Calculated properties

formula & space group & system & functional & remark & result & measured \\
\hline
D022 titanium trialuminide & I4/mmm, tetragonal & - & r2SCAN & - & density of states within about 0.4 eV of the Fermi level 0.423 states/eV per atom & - \\
VMoTaO6 & P-421m & - & PBEsol & - & elastic constant C33 417.4 GPa; elastic constant C44 119.5 GPa; Poisson's ratio (Hill average) 0.309 & - \\
rhombohedral HfTeH$_{2}$ (11$\bar{2}$0) & R3m, rhombohedral & 10.6 Å thick & MS0 & - & surface energy 0.59 J/m2 & - \\
orthorhombic Ca$_{2}$Al$_{3}$ & Fdd2, orthorhombic & - & PBEsol & - & bulk modulus 47 GPa & - \\
orthorhombic CoNi$_{3}$Al$_{4}$ & Pmmm, orthorhombic & - & PBEsol+DMFT & - & largest lasting moment of a d shell in the paramagnet 0.207 μB; largest instantaneous moment of a d shell 1.333 μB & - \\
hexagonal Pt$_{3}$In (0001) & P6$_{3}$/mmc, hexagonal & 9.2 Å thick & HSE06 & - & calculated band gap 0.00 eV & bulk Pt3In (Cu3Au type, Pm-3m): band gap = 0 eV (a metal, no gap) \\
monoclinic NbSe$_{2}$I$_{2}$ & C2/m, monoclinic & two-dimensional structure, layer number N = 1 & HSE12 & - & calculated smallest direct gap 2.408 eV & - \\
monoclinic Hf$_{2}$Ta$_{3}$Si$_{4}$ (100) & P2$_{1}$/c, monoclinic & 12.8 Å thick & HSE06 & doubtful: the average over energy may be far from the value at the Fermi level itself, and can even change the other way & density of states within about 0.2 eV of the Fermi level 0.311 states/eV per atom & - \\